DFT results

When SrGeF in R-3m (+2.25% shear strain between [1-100] and [11-20]) is calculated with hybrid DFT (HSE06), the calculated band gap is 1.1 eV. When MgY2Ni9 in R3m (+1.5% biaxial strain in the (10-10) plane) is calculated with HSEsol, the calculated band gap is 0.0 eV. We ran evGW@r2SCAN on cesium calcium iodide in Cmcm and found that its calculated band gap is 6.8 eV. When B3P2As in Pmm2 (at 8 GPa) is calculated with GW (G₀W₀@PBE), the calculated band gap is 1.7 eV. When Mg2N in R-3m is calculated with DFT-LDA, the calculated band gap is 0.0 eV. We ran LC-ωPBE on silicon and found that its calculated band gap is 5.6 eV. When it is measured, the band gap is 1.1 eV (crystalline). When yttrium bromide in Pmmn is calculated with DD-r2SCANH, the calculated band gap is 5.9 eV. We ran r2SCAN+D3(BJ) on C16H11N3 in P-1 and found that its calculated band gap is 1.9 eV. When NbAg3O4 in I-42m is calculated with B1WC, the calculated band gap is 1.7 eV. We ran hybrid DFT (HSE06) on molybdenum disulfide in P63mc and found that its calculated band gap is 0.0 eV. We ran hybrid DFT (HSE06) on K3Cs3Sb2 in R-3m and found that its calculated band gap is 0.2 eV. When IrMg2Ca in Cmcm is calculated with SCAN+rVV10, the calculated band gap is 0.0 eV. When Sc2FeAlC in P4/mmm (at 12 GPa) is calculated with DFT (r2SCAN), the calculated band gap is 0.0 eV. We ran DFT-LDA on palladium diphosphide in Pa-3 and found that its calculated band gap is 0.2 eV. When PdP2 (C2/c) is measured, the band gap is 0.65 eV. When Cu4KRbCl4I2 in Pm is calculated with DSH, the calculated band gap is 5.2 eV. We ran hybrid DFT (HSE06) on RhMo in P4/mmm (-2.4% biaxial strain in the (001) plane) and found that its calculated band gap is 0.0 eV. In experiments on unstrained RhMo (phase not stated), the band gap is 0 eV (a metal, no gap). We ran r2SCAN+SOC on GaZnAgPd in F-43m and found that its calculated band gap is 0.0 eV. We ran WC on Ag2CuIn2 in C2/m and found that its calculated band gap is 0.0 eV. When PdPtNi4Mn2 in Pmmm (+0.75% biaxial strain in the (001) plane) is calculated with hybrid DFT (HSE06), the calculated band gap is 0.0 eV. We ran hybrid DFT (HSE06) on BiGaMg2O6 in R3 and found that its calculated band gap is 2.9 eV. We ran PBEsol+SOC on CdAgCr4Se8 in F-43m and found that its calculated band gap is 0.0 eV. When GaCoRuTa in P4/nmm is calculated with hybrid DFT (HSE06), the calculated band gap is 0.0 eV. When SnSc2MgO6 in P-3m1 is calculated with MS2, the calculated band gap is 1.1 eV. When C18H12N2O2 in C2 (at 2 GPa) is calculated with GLLB-SC, the calculated band gap is 3.9 eV. When PdCaP in P63/mmc (+2% biaxial strain in the (10-10) plane) is calculated with hybrid DFT (HSE06), the calculated band gap is 0.0 eV. We ran hybrid DFT (HSE06) on Pt4TaMg2Si3 in P-4m2 and found that its calculated band gap is 0.0 eV. We ran rev-vdW-DF2 on Zr2Te in Cmcm (+3% biaxial strain in the (010) plane, other dimensions held) and found that its calculated band gap is 0.0 eV. When InCs2Br5 in P4/mmm (on the lattice of Cs2InCl5) is calculated with r2SCAN+SOC, the calculated band gap is 2.0 eV. When α-niobium dioxide in I41/a (at 3 GPa) is calculated with hybrid DFT (HSE06), the calculated band gap is 1.5 eV. Experimentally, NbO2 (I41/a) at ambient pressure has a band gap of 0.88 eV. We ran hybrid DFT (HSE06) on zinc metasilicate in Ibam (+2% uniaxial strain along [001], other dimensions held) and found that its calculated band gap is 5.3 eV. We ran HSE12s on tin dioxide in Fd-3m and found that its calculated band gap is 4.0 eV. As measured, SnO2 (tetragonal, P42/mnm) has a band gap of 3.6 eV. We ran HSE06+D3(BJ) on ZnTeSe2 in C2/m (on the lattice of HgTeSe2) and found that its calculated band gap is 0.8 eV.